Crystal & Functional & Remark & Result & measured \\
\hline
c-BN (110)/hexagonal GaN (11$\bar{2}$0) & r2SCAN+rVV10 with HSE06 band edges & - & VBO (BN relative to GaN) -0.875 eV; CBO (BN relative to GaN) 1.72 eV & - \\
I4/mmm CsAuCl3(100) on R3m GeTe(11-20), fit 2 & r2SCAN+rVV10 & - & work of separation per unit area 0.415 J m⁻²; shortest interatomic distance across the interface 2.36 Å; interfacial dipole 0.800 eV & - \\
cubic NiAl (110) on top of tetragonal TiGa$_{3}$ (001) & r2SCAN+rVV10 & - & work of separation per unit area 2.93 J m⁻²; shortest interatomic distance across the interface 2.41 Å; Φ(NiAl) − Φ(TiGa$_{3}$) 0.524 eV & - \\
tetragonal Hf$_{3}$Ge$_{2}$ (111) on top of monoclinic CuAl (10$\bar{1}$) & r2SCAN+rVV10 & - & work of separation per unit area 2.98 J m⁻²; shortest interatomic distance across the interface 2.48 Å; Φ(Hf$_{3}$Ge$_{2}$) − Φ(CuAl) -0.498 eV & - \\
1L-PtSeS/1L-MgAl$_{2}$Se$_{4}$ & r2SCAN+rVV10 with HSE06 band edges & - & CBO (PtSeS relative to MgAl$_{2}$Se$_{4}$) -1.28 eV & - \\
cubic LaAlO$_{3}$ (110)/rhombohedral CsICl$_{2}$ (01$\bar{1}$2) & r2SCAN+rVV10 with HSE06 band edges & - & VBO (LaAlO$_{3}$ relative to CsICl$_{2}$) -0.305 eV; CBO (LaAlO$_{3}$ relative to CsICl$_{2}$) 1.36 eV & - \\
Pb/Si (111) Schottky junction & r2SCAN with HSE06 band edges & - & barrier height Φ$_{Bn}$ 0.822 eV; barrier height Φ$_{Bp}$ 0.297 eV & Pb on Si: Schottky barrier for electrons 0.72 eV (single crystal, (111) face, flat-band barrier, vacuum-cleaved surface, C/V), Schottky barrier for holes 0.55 eV (300 K) \\
Fm-3m Cu(111) on P-3m1 ZrSe2(0001) & r2SCAN+rVV10 & - & shortest interatomic distance across the interface 2.38 Å; interfacial dipole -0.350 eV & - \\
tetragonal WSi$_{2}$ (001) on top of orthorhombic SrSi$_{6}$N$_{8}$ (100) & r2SCAN+rVV10 & - & shortest interatomic distance across the interface 1.74 Å; interfacial dipole 0.121 eV & - \\
1L-WTeS/1L-WS$_{2}$ & HSE06 with r2SCAN's spin-orbit shift & - & theoretical E$_{g}$(WS$_{2}$) 2.04 eV; theoretical E$_{g}$(WTeS) 1.65 eV & - \\
orthorhombic SrSnO$_{3}$ (010) on top of cubic GaAs (100), coincidence cell 2 & r2SCAN+rVV10 & - & work of separation per unit area 1.52 J m⁻²; shortest interatomic distance across the interface 1.95 Å; interfacial dipole -0.309 eV & - \\
cubic LiBr (100) on top of cubic SrTiO$_{3}$ (100) & r2SCAN+rVV10 & - & work of separation per unit area 0.916 J m⁻²; shortest interatomic distance across the interface 2.01 Å; interfacial dipole 3.23 eV & - \\
orthorhombic Au$_{2}$O$_{3}$ (110)/cubic GaAs (100), coincidence cell 2 & r2SCAN+rVV10 with HSE06 band edges & - & VBO (Au$_{2}$O$_{3}$ relative to GaAs) -0.956 eV; CBO (Au$_{2}$O$_{3}$ relative to GaAs) 0.239 eV & - \\
monoclinic SrAl$_{4}$O$_{7}$ (110) on top of cubic MgSe (100) & r2SCAN+rVV10 & - & work of separation per unit area 1.42 J m⁻²; shortest interatomic distance across the interface 1.93 Å; interfacial dipole -0.894 eV & - \\
rock-salt LiF (100) on top of cubic MgS (100), coincidence cell 2 & r2SCAN+rVV10 & - & work of separation per unit area 0.318 J m⁻²; shortest interatomic distance across the interface 2.09 Å; interfacial dipole -1.62 eV & - \\
rhombohedral KErS$_{2}$ (10$\bar{1}$4)/hexagonal MoSe$_{2}$ (0001) & r2SCAN+rVV10 with HSE06 band edges & 4f levels left out & VBO (KErS$_{2}$ relative to MoSe$_{2}$) -0.232 eV; CBO (KErS$_{2}$ relative to MoSe$_{2}$) 1.57 eV & - \\